PBEsol gives the neutral molybdenum vacancy (VMo) (next to 4 Mo and 4 Nb) in orthorhombic Nb7Mo5 in Cmmm, No. 65 (supercell of 24 atoms) a mean density of states in a window of roughly ±0.4 eV centred on EF of 0.938 states/eV per atom.
r2SCAN gives the (100) surface of AgCd2AlO4 in I-42m (10.1 Å film) a CBM depth below vacuum of 6.1 eV.
rev-vdW-DF2 gives a substitutional tantalum impurity at the zirconium site (TaZr) (13-fold site) in trigonal Zr6RuBi2 in P31m, No. 157 (1-in-18 replacement) (remark: doubtful: it includes the strain energy of another functional's geometry) a ΔE_sub of 1.4 eV.
GFN1-xTB (tight binding) predicts that Ga4PAs2Bi in P-4m2 has an atomic volume of 27 Å³/atom.
HSE06 gives a substitutional tellurium impurity at the sulfur site (Te_{S}) (next to 3 Sn) in rhombohedral VSn3S8 in R-3m, No. 166 (1-in-16 replacement) (remark: doubtful) a net μ_spin per cell of 1.995 Bohr magnetons and a maximum site-projected spin moment of 1.716 Bohr magnetons.
HSE12s gives orthorhombic CrAlSe3 in Cmc2_1, No. 36 a net spin moment of 0.6 μ_B/atom.
HISS predicts that the (1 0 1) tetragonal Sc5Ru4Rh surface in P4/mmm, No. 123 (t_film = 9.3 Å) has a work function Φ of 3.5 eV.
r2SCAN gives rhombohedral In2Ga2S3Se3 in R3, No. 146 a heat of formation of -0.6 eV per atom.
PET-OMat-S (machine-learned potential) predicts that the neutral lanthanum vacancy (VLa) in tetragonal LaScGa2 in P4/mmm, No. 123 (32 atoms per supercell, pure elements as reference) has a ΔEf of 1.5 eV.
LDA predicts that the (1 1 0) tetragonal HfWO4 surface in I4_1md, No. 109 (t_film = 9.6 Å) has a CBM depth below vacuum of 4.5 eV.
PBEsol gives the neutral nitrogen vacancy (VN) (next to 6 In) in cubic YIn3N4 in Pm-3m, No. 221 (supercell of 32 atoms) a mean density of states in a window of roughly ±0.4 eV centred on EF of 0.153 states/eV per atom.
LDA gives cubic Ti3Si in Pm-3n, No. 223 a calculated Eg of 0.0 eV.
HISS+SOC predicts that the (1 1 0) tetragonal Ru2RhAl3 surface in P4/mmm, No. 123 (t_film = 4.2 Å) has a mean density of states in a window of roughly ±0.2 eV centred on EF of 0.406 states/eV per atom.
HISS predicts that a neutral native hafnium interstitial (Hf_{i}) in rhombohedral HfAs in R3m, No. 160 (supercell of 28 atoms) has a mean density of states in a window of roughly ±0.4 eV centred on EF of 0.313 states/eV per atom.
r2SCAN gives orthorhombic Al4NP3 in Amm2, No. 38 a length of lattice vector a of 3.675 angstrom, a b-axis lattice constant of 7.392 angstrom and a c lattice constant of 10.37 angstrom.
PBEsol gives monoclinic Ba2MnO3 in C2/c, No. 15 (remark: not the ground state) an arithmetic mean of the Voigt and Reuss shear moduli of 34.66 GPa, an isotropic Young's modulus in the Voigt–Reuss–Hill (VRH) scheme of 91.01 GPa, a maximum site-projected spin moment of 3.776 Bohr magnetons and a ν (Hill average) of 0.313.
vdW-DF3-opt1 gives the (1 0 0) tetragonal SrLa4Se5 surface in I4/mmm, No. 139 (t_film = 8.5 Å) a work function Φ of 2.7 eV.
DD-RSH-CAM predicts that a substitutional aluminum impurity at the indium site (AlIn) (site 3 of 5) in monoclinic In5Ga3N8 in Pm, No. 6 (1-in-10 replacement) has a calculated largest Eg near the Fermi energy of 1.608 eV and a calculated electronic gap between occupied and empty levels of 1.608 eV.
r2SCAN predicts that the (101) surface of MoSi2-type Ti2Pd in I4/mmm (14.7 Å film) has an avg. NN distance rNN of 2.683 angstrom, a z_max − z_min of the slab's atomic positions of 13.50 angstrom and a smallest interatomic separation of 2.651 angstrom.
PBEsol predicts that the (1 0 0) orthorhombic In5As4Sb surface in Imm2, No. 44 (t_film = 4.4 Å) has a surface energy σ of 0.4 J/m2.
r2SCAN predicts that tetragonal MgHfZrZn in P4mm, No. 99 has a calculated Eg of 0.0 eV.
MS-PBEl gives triclinic Ti6RuSi11 in P1, No. 1 (large pair separation) (remark: doubtful: it includes the strain energy of another functional's geometry) a pair interaction energy (negative = attractive) of -0.250 eV.
LDA predicts that the (111) surface of Rb2TaCl6 in Fm-3m (11.5 Å film) (remark: doubtful: it includes the strain energy of another functional's geometry) has a surface energy σ of 0.2 J/m2.
HSE06 predicts that a neutral In-on-Al antisite (site 2 of 2) in In5Al3N8 in Pm (32-atom cell) has a calculated largest Eg near the Fermi energy of 1.829 eV and a calculated electronic gap between occupied and empty levels of 1.829 eV.
r2SCAN gives Ca2LaRh in Cmcm an atomic volume of 32 Å³/atom.
LDA gives Sr substituting for Na (site 2 of 2) in Na2CdSnS4 in I-4 (1 in 8) (remark: doubtful) a net μ_spin per cell of 0.002 Bohr magnetons and a maximum site-projected spin moment of 0.000 Bohr magnetons.
r2SCAN+SOC predicts that the (1 0 0) tetragonal Sn2HgS3 surface in I4/mmm, No. 139 (t_film = 3.9 Å) has an ionization potential of 5.7 eV.
HSE06 predicts that cubic Ra2LuSbO6 in Fm-3m, No. 225 has a heat of formation of -2.7 eV per atom.
r2SCAN gives a slab model of the (010) surface of TiCoNi2Al2 (thickness t ≈ 12 Å (ordered-cell indices), Cu substitution at the outermost Al sites) a work function Φ of 4.6 eV.
PBEsol gives rhombohedral Y2Hf2Ir3 in R-3m, No. 166 (remark: without LO-TO splitting) a top zone-centre optical mode of 192 cm^-1.
PET-OMAD-S (machine-learned potential) predicts that rhombohedral Pd3B2 in R-3c, No. 167 has an atomic volume of 12 Å³/atom.
HSE06 gives orthorhombic Sr3PSb in Pmmn, No. 59 a conduction-band effective mass of 0.49 m₀.